DFT results

| Formula | Symmetry | System | Method | Calculated band gap Eg [eV] | expt. |
|---|---|---|---|---|---|
| chalcopyrite CdSnP2 | I-42d | +5.4% shear strain between [110] and [001] | PBEsol+D3(BJ) | 0.2 | unstrained CdSnP2 (I-42d): band gap 1.2 eV |